First-principles data

crystal & space group & system & theory & result \\
\hline
(0001)-oriented GeNiO3 surface & R-3 & 4.5 Å film & DFT-HSE06 & mean distance to the nearest neighbour 1.875 Å; distance between the film's outermost nuclei 3.126 Å; shortest distance between two atoms 1.873 Å \\
(0 1 0)-oriented AsIn3S3 surface & Cm & 4.0 Å film & DFT-HSE06 & mean distance to the nearest neighbour 2.486 Å; distance between the film's outermost nuclei 3.118 Å; shortest distance between two atoms 2.357 Å \\
Sr2LaAg6 & P6/mmm & (10-10) surface, 14.2 Å film & DFT-r2SCAN & mean distance to the nearest neighbour 2.928 Å; distance between the film's outermost nuclei 11.88 Å; shortest distance between two atoms 2.717 Å \\
Pt3S2Se6V & Pm & sheet, 1 layer & rVV10 & mean distance to the nearest neighbour 2.469 Å; height between the outermost atoms 3.245 Å; lattice constant a 3.654 Å; lattice constant b 12.42 Å \\
(1 0 0)-oriented CrKNa2O4 surface & I-42m & 11.5 Å film & DFT-r2SCAN & mean distance to the nearest neighbour 1.958 Å; distance between the film's outermost nuclei 10.41 Å; shortest distance between two atoms 1.659 Å \\
(1 0 0)-oriented Au4BaSr surface & Immm & 7.1 Å film & DFT-r2SCAN & mean distance to the nearest neighbour 2.935 Å; distance between the film's outermost nuclei 4.747 Å; shortest distance between two atoms 2.736 Å \\
Cs2BiF6 & Fm-3m & (111) surface, 21.5 Å film & DFT-r2SCAN & mean distance to the nearest neighbour 2.373 Å; distance between the film's outermost nuclei 18.47 Å; shortest distance between two atoms 2.124 Å \\
S10Ta2W3 & Cm & sheet, 1 layer & r²SCAN+D3(BJ) & mean distance to the nearest neighbour 2.416 Å; height between the outermost atoms 3.117 Å; lattice constant a 3.246 Å; lattice constant b 28.13 Å \\